Computed values

1. CoSi2 (cobalt disilicide) (Fm-3m), randomly distributed Si vacancies, defect concentration 12.1 per 100 sites overall, 18% on the Si sublattice, FM starting configuration, frozen lattice, orientationally averaged, 1/ρ = 1/ρ_↑ + 1/ρ_↓: LDA + Kubo-Greenwood on PBEsol geometries (remark: spin mixing could raise it; the true value may be far higher, owing to localization; the lattice partly rebuilt itself on relaxing; a cell changed shape, which a film might not allow; not fully relaxed) electrical resistivity in the T → 0 limit 261 μΩ·cm, ρ_res/c (c = defect concentration) 22 μΩ cm per % of sites